bond-breaking step that turns adsorbed CHCHNH into adsorbed CHCHN plus hydrogen adatom on Al/Ni-terminated NiAl(110) / r²SCAN+rVV10//rev-vdW-DF2 (remark: the same calculation in rev-vdW-DF2 missed its lab check) / activation barrier relative to the adsorbed reactant: 1.29 eV
the reaction Ta((CH3)3CN)(N(CH3)2)3* → Ta((CH3)3CN)(CH3NCH2)(N(CH3)2)2* + H* on N-terminated ε-TaN(10-11) / rev-vdW-DF2 (remark: this method missed its lab check) / activation barrier relative to the adsorbed reactant: 0.29 eV / energy of the activated complex relative to the reactant in the gas phase: -3.74 eV